Calculated properties

Task: estimate the DFT-r2SCAN result for Sr substituting for La in CaLa2CoO6 (R-3) (1 in 8).
Answer: N(E) within ~0.4 eV of EF 0.236 states/eV per atom, spin polarization near the Fermi level -91.64 %, total magnetization of the cell 5 μ_B and maximum local spin moment 1.255 μ_B

Q: What does WC give for Hf substituting for Nb in NbMo (Pm-3m) (6.25% Hf)?
A: The N(E) within ~0.4 eV of EF is 0.750 states/eV per atom.

Q: What does HISS give for neutral Sc_Pd (13-fold site) in ScPd6Sn2 (P-62m) (27-atom cell)?
A: The N(E) within ~0.4 eV of EF is 0.229 states/eV per atom.

Q: What does OFR2 give for TiAg2 (P4/nmm)?
A: The N(E) within ~0.4 eV of EF is 0.519 states/eV per atom.

Q: What does TM give for Ta8Cr (I4/mmm)?
A: The N(E) within ~0.4 eV of EF is 1.254 states/eV per atom.

Q: What does rVV10 give for Nb_Ta (site 2 of 2) in 6R-tantalum disulfide (12.5% Nb) (remark: doubtful: the cells may differ in a second way, such as a distortion that only some of them made, so their differences needn't come from the stated change)?
A: The N(E) within ~0.4 eV of EF is 0.533 states/eV per atom.

Task: estimate the DFT-HSE06 result for Hf substituting for Sc in La3Sc2Ge3 (P63/mcm) (1 in 8).
Answer: N(E) within ~0.4 eV of EF 0.812 states/eV per atom

Q: What does DFT-r2SCAN give for Ba2In2AsP (Pmn2_1)?
A: The N(E) within ~0.4 eV of EF is 0.177 states/eV per atom and the ΔH_mix relative to BaInP (Pnma) and BaInAs (Pnma) is 1.769 meV per atom.